Simulation summary

Task: estimate the rev-vdW-DF2 result for the reaction 7 Al(CH3CH(CH2)CH3)3(g) + ZrI4(g) → ZrAl3(s) + 4 Al(CH3CH(CH2)CH3)2I(g) + 13 CH3C(CH2)CH3(g) + 13/2 H2(g) (remark: this method missed its lab check, putting depositions too far uphill).
Answer: electronic contribution to the reaction energy 7.70 eV, reaction free energy at 200 °C with each gas at 1 bar -5.15 eV, reaction free energy at 300 °C with each gas at 1 bar -7.44 eV and reaction free energy at 400 °C with each gas at 1 bar -9.74 eV

Task: estimate the optB88-vdW//rev-vdW-DF2 result for the reaction Cu(hfac)(cod)(g) + SiH4(g) → Cu(s) + SiH3OC(CF3)(CHC(CF3)(O))(g) + cod(g) + 1/2 H2(g) (cod: 1,5-cyclooctadiene, hfac: hexafluoroacetylacetonate) (remark: this method missed its lab check, putting depositions too far uphill).
Answer: electronic contribution to the reaction energy -0.22 eV, reaction free energy at 200 °C with each gas at 1 bar -0.70 eV, reaction free energy at 300 °C with each gas at 1 bar -0.81 eV and reaction free energy at 400 °C with each gas at 1 bar -0.91 eV

Task: estimate the optB88-vdW//rev-vdW-DF2 result for the reaction Ni(dmap)2(g) + 2 BH3(g) → Ni(s) + 2 BH2OCH(CH2N(CH3)2)(CH3)(g) + H2(g) (dmap: 1-dimethylamino-2-propoxide) (remark: this method missed its lab check, putting depositions too far uphill).
Answer: electronic contribution to the reaction energy -4.37 eV, reaction free energy at 200 °C with each gas at 1 bar -4.20 eV, reaction free energy at 300 °C with each gas at 1 bar -4.18 eV and reaction free energy at 400 °C with each gas at 1 bar -4.17 eV

Q: What does RPBE//rev-vdW-DF2 give for the reaction W(CH3)6(g) + 3 chd(g) → W(s) + 3 C6H6(g) + 6 CH4(g) (chd: 1,3-cyclohexadiene) (remark: this method missed its lab check, putting depositions too far uphill)?
A: The electronic contribution to the reaction energy is -8.59 eV, the reaction free energy at 200 °C with each gas at 1 bar is -11.64 eV, the reaction free energy at 300 °C with each gas at 1 bar is -12.24 eV and the reaction free energy at 400 °C with each gas at 1 bar is -12.82 eV.

Q: What does r2SCAN+rVV10//rev-vdW-DF2 give for the reaction 3 Al(C2H5)3(g) + 2 Ni(CO)4(g) → Ni2Al3(s) + 9 C2H4(g) + 8 CO(g) + 9/2 H2(g) (remark: this method missed its lab check, putting depositions too far uphill)?
A: The electronic contribution to the reaction energy is 11.68 eV, the reaction free energy at 200 °C with each gas at 1 bar is -0.17 eV, the reaction free energy at 300 °C with each gas at 1 bar is -2.30 eV and the reaction free energy at 400 °C with each gas at 1 bar is -4.40 eV.

Q: What does rev-vdW-DF2 give for the reaction IrCp(CO)2(g) + 1/2 H2(g) → Ir(s) + CpH(g) + 2 CO(g) (remark: this method missed its lab check, putting depositions too far uphill)?
A: The electronic contribution to the reaction energy is 1.17 eV, the reaction free energy at 200 °C with each gas at 1 bar is 0.04 eV, the reaction free energy at 300 °C with each gas at 1 bar is -0.18 eV and the reaction free energy at 400 °C with each gas at 1 bar is -0.40 eV.

Q: What does rev-vdW-DF2 give for the reaction 1/2 [Cu(Me-amd)]2(g) + 7/2 [AlH(CH3)2]2(g) → CuAl2(s) + Al(Me-amd)(CH3)2(g) + 4 Al(CH3)3(g) + 7/2 H2(g) (Me-amd: N,N'-dimethylacetamidinate) (remark: this method missed its lab check, putting depositions too far uphill)?
A: The electronic contribution to the reaction energy is -0.23 eV, the reaction free energy at 200 °C with each gas at 1 bar is -3.58 eV, the reaction free energy at 300 °C with each gas at 1 bar is -4.22 eV and the reaction free energy at 400 °C with each gas at 1 bar is -4.86 eV.

Task: estimate the optB88-vdW//rev-vdW-DF2 result for the reaction Ni(PF3)4(gas) + 2 SiH3N(CH3)2(gas) ⟶ NiSi2(solid) + 2 HN(CH3)2(gas) + 4 PF3(gas) + 2 H2(gas) (remark: this method missed its lab check, putting depositions too far uphill).
Answer: electronic contribution to the reaction energy 1.38 eV, reaction free energy at 200 °C with each gas at 1 bar -2.13 eV, reaction free energy at 300 °C with each gas at 1 bar -2.82 eV and reaction free energy at 400 °C with each gas at 1 bar -3.50 eV